Computed values

fifth transition state in the aqueous cleavage of the Si-O bond of SiF3-OSiH3 (a cluster model of SiO2) by H3PO4, 2 further explicit waters, etchant at 1 mol/L, associative path; at this point: Si-O breaks by ωB97M-V/SMD//B3LYP-D4 → Si-O Wiberg bond order (bond to the leaving group) 0.06, intrinsic atomic orbital charge on the central Si 2.01 e, intrinsic atomic orbital charge on the leaving O -0.89 e
4H-silicon carbide (P63mc, No. 186), C interstitial neighboring N in an interstitial position, ground-state configuration in each charge state by DD-r2SCAN (remark: not checked against measurements) → lowest principal value of the elastic dipole (positive if it expands the crystal) (charge -1, Fermi level at the valence band top) 12.4 eV, middle principal value of the elastic dipole (positive if it expands the crystal) (charge -1, Fermi level at the valence band top) 19.6 eV, highest principal value of the elastic dipole (positive if it expands the crystal) (charge -1, Fermi level at the valence band top) 54.6 eV
the reaction H2O2* → OOH* + H* on Rh(111) precovered with 6.0 Cl per nm², 1.01 nm² cell by harmonic transition-state theory on optB88-vdW//rev-vdW-DF2 (remark: the same calculation in rev-vdW-DF2 missed its lab check on clean surfaces' barriers; an adsorbed state may be short-lived) → log10 of the forward rate constant in s⁻¹ (200 °C) 6.0, log10 of the forward rate constant in s⁻¹ (300 °C) 7.1, log10 of the forward rate constant in s⁻¹ (400 °C) 7.9, log10 of the backward rate constant in s⁻¹ (300 °C, per site at unit coverages) 10.4
gas-phase ion-pair formation e⁻ + MgCp(SiH3) → MgCp⁺ + SiH3⁻ + e⁻ by CCSD(T)//ωB97X-D3(BJ) (remark: not checked against measurements) → thermochemical threshold energy at 0 K 7.84 eV
monoclinic ZrO2 (P21/c), Ta on Zr's site next to Y on Zr's site, charge 0, atom: O with 1 Ta at 1.91 Å, 1 Zr at 2.19 Å and 1 Y at 2.23 Å, 1.9 Å from the defect by PBEsol ΔSCF on r2SCAN geometries (remark: such values missed their lab check) → core-level O 1s binding-energy shift (relative to the same site in the perfect crystal) 0.11 eV, core-level O 1s binding-energy shift (relative to the mean over O's sites in the perfect crystal) -0.11 eV
α-alumina, Zn substitutional on Al neighboring H in an interstitial position, ground-state configuration in each charge state by hybrid DFT (HSE06) (remark: the supercell may bias an open shell's anisotropy; not checked against measurements) → slope of the formation energy with tensile biaxial strain in the (001) plane (charge +1, Fermi level at the valence band top) -164 meV/%, slope of the formation energy with tensile strain under uniaxial stress along [100] (charge +1, Fermi level at the valence band top, minimum over orientations) -99 meV/%, slope of the formation energy with tensile strain under uniaxial stress along [100] (charge +1, Fermi level at the valence band top, maximum over orientations) -35 meV/%
[TiCl(H2O)5]2+ = [TiCl(OH)(H2O)4]+ + H+ (aqueous) by PBE0-D3(BJ)/SMD//B3LYP-D4 with no outer waters and a literature proton hydration energy (remark: the same calculation in ωB97M-V/SMD missed its lab check; the method's mean absolute error on like measurements is 4.1 log units) → pKa at 25 °C -1.4
cubic diamond (carbon), substitutional N neighboring a lattice vacancy, charge 0, spin 1/2, about Cs symmetry, nucleus: C with 4 C at 1.53 to 1.55 Å, 2.42 Å from the atom with the most spin, mean of 2 alike, the lower in isotropic coupling's size of 2 such by r2SCAN on HSE06 geometries (remark: may be spin-contaminated) → net spin on the atom (in its Voronoi cell) 0.039 electrons